First-principles data

crystal, space group, case, theory, remark, result, expt.
C11b PdZr2, -, -, PET-MAD-S 1.6 (machine-learned potential), -, lowest ω_opt(Γ) (< 0 if imaginary) 110.2 cm^-1, -
trigonal AlInN2, "P3m1, #156", -, PBEsol, -, lowest ω_opt(Γ) (< 0 if imaginary) 142.6 cm^-1; directionally averaged lattice thermal conductivity κL at 300 K 90.12 W/m-K; κ_lat ⊥ c at 300 K 98.73 W/m-K; lattice thermal conductivity in the c direction at 300 K 72.90 W/m-K; average lattice thermal conductivity of the isotopically pure crystal at 300 K 91.06 W/m-K, -
hexagonal OsY, "P63/mmc, #194", -, HSE03, -, lowest ω_opt(Γ) (< 0 if imaginary) 81.80 cm^-1, -
CsRb2BiF6, R3, -, CAM-B3LYP, -, lowest ω_opt(Γ) (< 0 if imaginary) 60.46 cm^-1, -
Co2Ge2STe3, R3m, -, PBEsol, -, lowest ω_opt(Γ) (< 0 if imaginary) 26.22 cm^-1, -
cubic TiV4W, "F-43m, #216", -, LDA, -, lowest ω_opt(Γ) (< 0 if imaginary) 161.5 cm^-1, -
tetragonal GeMg3Se4, "I-42m, #121", -, r2SCAN, -, lowest ω_opt(Γ) (< 0 if imaginary) 58.81 cm^-1; one-third of the trace of the high-frequency dielectric tensor 5.561; static refractive index n(0) averaged over directions 2.358; Δn (ne − no) -0.061, -
CuAgS4O10, P-1, -, r²SCAN+D3(BJ), doubtful: it relaxed to a cell whose proportions differ from the given one's by over 8%, lowest ω_opt(Γ) (< 0 if imaginary) 42.87 cm^-1, -
tetragonal InS2Sb, "P4/mmm, #123", -, PBEsol, -, lowest ω_opt(Γ) (< 0 if imaginary) 54.23 cm^-1, -
hexagonal BaCF2O3Zn, "P63/m, #176", -, PBEsol, -, lowest ω_opt(Γ) (< 0 if imaginary) 65.21 cm^-1; one-third of the trace of the high-frequency dielectric tensor 3.003; static refractive index n(0) averaged over directions 1.733; Δn (ne − no) -0.116, -
monoclinic Pb3SSe2, "C2/c, #15", -, optB88-vdW, -, lowest ω_opt(Γ) (< 0 if imaginary) 37.21 cm^-1, -
orthorhombic AlAs4Ga3, "Pmm2, #25", -, r2SCAN, -, lowest ω_opt(Γ) (< 0 if imaginary) 75.65 cm^-1; directionally averaged lattice thermal conductivity κL at 300 K 34.35 W/m-K; average lattice thermal conductivity of the isotopically pure crystal at 300 K 34.96 W/m-K, -
trigonal CGePb10, "P3m1, #156", -, PBEsol, -, lowest ω_opt(Γ) (< 0 if imaginary) 10.55 cm^-1, -
α-SnS, Pnma, -1% biaxial strain in the (100) plane, PBEsol, doubtful: it relaxed to a cell whose proportions differ from the given one's by over 8%, lowest ω_opt(Γ) (< 0 if imaginary) 35.93 cm^-1; directionally averaged lattice thermal conductivity κL at 300 K 2.130 W/m-K; average lattice thermal conductivity of the isotopically pure crystal at 300 K 2.162 W/m-K, "unstrained SnS (Pnma): thermal conductivity = 3.03 W/(m K) (single crystal, 298 K, lattice part, before Se alloying)"
HgZn3STe3, R3m, -, PET-OMAD-S+D3(BJ) (machine-learned potential), -, lowest ω_opt(Γ) (< 0 if imaginary) 15.80 cm^-1, -
CsRhTe2, R-3m, -, PET-OMat-S (machine-learned potential), -, lowest ω_opt(Γ) (< 0 if imaginary) 38.16 cm^-1; directionally averaged lattice thermal conductivity κL at 300 K 1.720 W/m-K; κ_lat ⊥ c at 300 K 2.108 W/m-K; lattice thermal conductivity in the c direction at 300 K 0.942 W/m-K; average lattice thermal conductivity of the isotopically pure crystal at 300 K 1.726 W/m-K, -